Simulation summary

Within PBEsol on HSE06 geometries, a cobalt-on-zinc substitution (Co<sub>Zn</sub>) in zincite (ZnO) (charge +1, spin 2, about Cs symmetry, nucleus: Zn with 4 O at 1.96 to 2.02 Å, 3.24 Å from the atom with the most spin) (remark: not a gapped ground state in this method; the isotropic part lacks core polarization) is found to have an isotropic part of the zinc-67 hyperfine coupling of 0.45 MHz and a ⁶⁷Zn dipolar hyperfine coupling T (A∥ = a<sub>iso</sub> + 2T) of 0.38 MHz.